Calculated properties

Crystal & Symmetry & Case & Theory & Remark & Result \\
\hline
LaRuAl3 & Pm-3m & - & DFT (PBEsol) & - & polycrystalline Poisson's ratio ν (Hill average) 0.254; longitudinal wave velocity of the polycrystalline aggregate 5.759 km s⁻¹; polycrystalline shear wave velocity 3.308 km s⁻¹; Debye temperature from elastic wave velocities 399.3 K \\
LaMn₂ & Fd3̄m & - & DFT-LDA & not the ground state & net magnetic moment μ 1.01 μB/atom \\
ordered Ba₀.₅Sr₀.₅Ni₃ & R3̄m & 1 + 1 superlattice & WC & - & calculated band gap 0.00 eV \\
CrMoP₂ & P6̄m2 & 4 + 4 superlattice & HSEsol & - & cell volume per atom 12.7 A^3/atom \\